First-principles data

A15 Nb₃Si in Pm3̄n, #223, Ca_Nb, substitution level 1/24 / HSE06 / electronic density of states near the Fermi level (within about 0.4 eV) 0.697 states/eV per atom
Ba₄Zn₃Al in Pmm2, #25 / r2SCAN / unit cell dimension a 4.662 Å / lattice parameter b 5.420 Å / c-axis lattice parameter 11.17 Å / crystal density 4.543 g/cm^3 / mean nearest-neighbour distance 2.954 Å / average distance between Zn and its 2 nearest neighbours 2.489 Å